Calculated properties

mBEEF gives the O4 Ti1 V1 (010) surface (space group P2_1/m) (thickness t = 11.0 Å) a net magnetization of 0.2 Bohr magnetons per atom.